First-principles data

monoclinic ordered In0.5Al0.5S (Cc); r2SCAN+rVV10; volume: 24.6 Å³/atom